DFT results

r2SCAN+rVV10 run on MFM capacitor at V = 0 (film: Pca21 ZrO2 (001), both electrodes: W (110)), 8 cation planes thick, bcc W strained to fit the film, abrupt single-domain model, polarization counted from cubic fluorite, with 1/2 O removed and 1/2 N added for each outermost cation at its top interface, polarized toward the top interface (remark: not checked against measurements) finished: out-of-plane zero-field polarization of the structure in the film's middle (counted from cubic fluorite) = 51.0 μC/cm², electric displacement field in the film's middle = 50.5 μC/cm², out-of-plane strain in the film's middle (relative to the bulk at the same in-plane lattice) = 0.0 %, mean out-of-plane polar cation-anion offset in the bulk = 0.29 Å
r2SCAN+rVV10 run on shorted capacitor of polar (Pca21) Hf0.5Zr0.5O2 (001) on Ti-ended TiN(111) and under Ta-ended TaN(111), 8 cation planes thick, ordered alloy, rock-salt TiN and rock-salt TaN strained to fit the film, abrupt single-domain model, polarization counted from cubic fluorite, polarized toward the top interface (remark: not checked against measurements) finished: out-of-plane zero-field polarization of the structure in the film's middle (counted from cubic fluorite) = 61.6 μC/cm², electric displacement field in the film's middle = 63.7 μC/cm², out-of-plane strain in the film's middle (relative to the bulk at the same in-plane lattice) = -0.3 %, mean out-of-plane polar cation-anion offset in the bulk = 0.29 Å
r2SCAN+rVV10 run on short-circuited metal-insulator-metal stack (metal: Mo(110), insulator: wurtzite Al0.67Sc0.33N(0001)), 8 cation planes thick, ordered alloy with zigzag chains of the rarer cation, bcc Mo strained to fit the film, abrupt single-domain model, with Al in place of all the outermost cations at its top interface, polarized toward the top interface (remark: not checked against measurements) finished: out-of-plane zero-field polarization of the structure in the film's middle (counted from the layered hexagonal structure) = 107.7 μC/cm², electric displacement field in the film's middle = 108.9 μC/cm², out-of-plane strain in the film's middle (relative to the bulk at the same in-plane lattice) = 0.4 %, mean out-of-plane polar cation-anion offset in the bulk = 0.50 Å
r2SCAN+rVV10 run on a shorted capacitor of wurtzite Ga0.67Sc0.33N (0001) between Si-ended CoSi2(111) electrodes, 8 cation planes thick, ordered alloy with zigzag chains of the rarer cation, fluorite-type CoSi2 strained to fit the film, abrupt single-domain model (remark: not checked against measurements) finished: out-of-plane zero-field polarization of the structure in the film's middle (counted from the layered hexagonal structure) = 117.9 μC/cm², electric displacement field in the film's middle = 119.9 μC/cm², out-of-plane strain in the film's middle (relative to the bulk at the same in-plane lattice) = 0.3 %, mean out-of-plane polar cation-anion offset in the bulk = 0.58 Å
r2SCAN+rVV10 run on zero-bias junction of w-Al0.67Sc0.33N(0001) with Ti-terminated TiN(111) on both sides, 8 cation planes thick, ordered alloy with zigzag chains of the rarer cation, rock-salt TiN strained to fit the film, abrupt single-domain model, with Ta in place of the metal of the electrode's first plane at its top interface, polarized toward the top interface (remark: not checked against measurements; the electrode is strained by up to 5.6%) finished: out-of-plane zero-field polarization of the structure in the film's middle (counted from the layered hexagonal structure) = 111.1 μC/cm², electric displacement field in the film's middle = 113.7 μC/cm², out-of-plane strain in the film's middle (relative to the bulk at the same in-plane lattice) = 0.6 %
r2SCAN+rVV10 run on a shorted capacitor of polar (Pca21) Hf0.5Zr0.5O2 (111) between Ru(0001) electrodes, 6 cation planes thick, ordered alloy, hcp Ru strained to fit the film, abrupt single-domain model, polarization counted from cubic fluorite, with Mo in place of the metal of the electrode's first plane at its top interface, polarized away from the top interface (remark: not checked against measurements) finished: out-of-plane zero-field polarization of the structure in the film's middle (counted from cubic fluorite) = 40.9 μC/cm², electric displacement field in the film's middle = 43.7 μC/cm², out-of-plane strain in the film's middle (relative to the bulk at the same in-plane lattice) = -0.1 %, mean out-of-plane polar cation-anion offset in the bulk = 0.17 Å
r2SCAN+rVV10 run on short-circuited Al/PbZr0.5Ti0.5O3/Al heterostructure (tetragonal P4mm film, all layers (001)-oriented), 16 cation planes thick, ending in (Zr,Ti)O2 below and PbO above, ordered alloy, fcc Al strained to fit the film, abrupt single-domain model, polarized away from the top interface (remark: not checked against measurements) finished: out-of-plane zero-field polarization of the structure in the film's middle = 81.0 μC/cm², electric displacement field in the film's middle = 80.0 μC/cm², out-of-plane strain in the film's middle (relative to the bulk at the same in-plane lattice) = -0.3 %, mean out-of-plane polar cation-anion offset in the bulk = 0.42 Å
r2SCAN+rVV10 run on a shorted capacitor of tetragonal (P4mm) KNbO3 (001) between NbO2-ended SrNbO3(001) electrodes, 17 cation planes thick, ending in KO, cubic perovskite SrNbO3 strained to fit the film, started as one domain, polarity named as it started (remark: not checked against measurements; the film split into two opposed domains, so its polarization and field are only means; carriers spilled into the film in r2SCAN+rVV10, so barriers and fields reflect a pinned band edge, not the interface) finished: out-of-plane zero-field polarization of the structure in the film's middle = 8.4 μC/cm²
r2SCAN+rVV10 run on zero-bias junction of w-Ga0.67Sc0.33N(0001) with Ti-terminated TiC(111) on both sides, 8 cation planes thick, ordered alloy with zigzag chains of the rarer cation, rock-salt TiC strained to fit the film, single domain (remark: not checked against measurements; the electrode is strained by up to 6.3%; an interface reacted) finished: out-of-plane zero-field polarization of the structure in the film's middle (counted from the layered hexagonal structure) = 114.3 μC/cm², out-of-plane strain in the film's middle (relative to the bulk at the same in-plane lattice) = 0.4 %
r2SCAN+rVV10 run on shorted capacitor of tetragonal (P4mm) BaTiO3 (001) on SrO-ended SrRuO3(001) and under TiN(001), 17 cation planes thick, ending in TiO2, cubic perovskite SrRuO3 and rock-salt TiN strained to fit the film, abrupt single-domain model, polarized away from the top interface, reached by spontaneous reversal from the opposite polarity (remark: not checked against measurements; the top electrode is strained by up to 6.1%; carriers spilled into the film in r2SCAN+rVV10, so barriers and fields reflect a pinned band edge, not the interface) finished: out-of-plane zero-field polarization of the structure in the film's middle = 35.3 μC/cm²
r2SCAN+rVV10 run on zero-bias junction of w-Al0.86Sc0.14N(0001) with N-terminated NbN(111) on both sides, 8 cation planes thick, ordered alloy with zigzag chains of the rarer cation, rock-salt NbN strained to fit the film, single domain (remark: not checked against measurements; an electrode reconstructed; an interface reacted) finished: out-of-plane zero-field polarization of the structure in the film's middle (counted from the layered hexagonal structure) = 119.7 μC/cm², electric displacement field in the film's middle = 118.2 μC/cm², out-of-plane strain in the film's middle (relative to the bulk at the same in-plane lattice) = -0.3 %
r2SCAN+rVV10 run on zero-bias junction of w-GaN(0001) with N-terminated VN(111) on both sides, 8 cation planes thick, rock-salt VN strained to fit the film, abrupt single-domain model (remark: not checked against measurements; an electrode reconstructed) finished: out-of-plane zero-field polarization of the structure in the film's middle (counted from the layered hexagonal structure) = 134.5 μC/cm², out-of-plane strain in the film's middle (relative to the bulk at the same in-plane lattice) = -0.1 %
r2SCAN+rVV10 run on short-circuited metal-insulator-metal stack (metal: Ag(111), insulator: wurtzite ZnO(0001)), 8 cation planes thick, fcc Ag strained to fit the film, abrupt single-domain model (remark: not checked against measurements; a band edge is near the Fermi level in r2SCAN+rVV10, so carriers may spill into the film) finished: out-of-plane zero-field polarization of the structure in the film's middle (counted from the layered hexagonal structure) = 84.2 μC/cm²
r2SCAN+rVV10 run on zero-bias junction of w-Zn0.67Mg0.33O(0001) with Si-terminated NiSi2(111) on both sides, 8 cation planes thick, ordered alloy with zigzag chains of the rarer cation, fluorite-type NiSi2 strained to fit the film, abrupt single-domain model (remark: not checked against measurements; carriers spilled into the film in r2SCAN+rVV10, so barriers and fields reflect a pinned band edge, not the interface) finished: out-of-plane zero-field polarization of the structure in the film's middle (counted from the layered hexagonal structure) = 82.4 μC/cm², electric displacement field in the film's middle = 82.4 μC/cm²
r2SCAN+rVV10 run on short-circuited metal-insulator-metal stack (metal: W(110), insulator: wurtzite Al0.67Sc0.33N(0001)), 8 cation planes thick, ordered alloy with zigzag chains of the rarer cation, bcc W strained to fit the film, abrupt single-domain model, with 1/3 N added for each outermost cation at its top interface, polarized away from the top interface (remark: not checked against measurements) finished: out-of-plane zero-field polarization of the structure in the film's middle (counted from the layered hexagonal structure) = 107.7 μC/cm², electric displacement field in the film's middle = 108.4 μC/cm², out-of-plane strain in the film's middle (relative to the bulk at the same in-plane lattice) = 0.1 %, mean out-of-plane polar cation-anion offset in the bulk = 0.50 Å
r2SCAN+rVV10 run on shorted FeCAP made of (001)-oriented Pca21 HfO2 and (111)-oriented, titanium-terminated TiN electrodes, 8 cation planes thick, rock-salt TiN strained to fit the film, abrupt single-domain model, polarization counted from cubic fluorite, with 1/2 O added and 1/2 H added for each outermost cation at its top interface, polarized away from the top interface (remark: not checked against measurements) finished: out-of-plane zero-field polarization of the structure in the film's middle (counted from cubic fluorite) = 55.5 μC/cm², electric displacement field in the film's middle = 55.9 μC/cm², out-of-plane strain in the film's middle (relative to the bulk at the same in-plane lattice) = -0.1 %, mean out-of-plane polar cation-anion offset in the bulk = 0.29 Å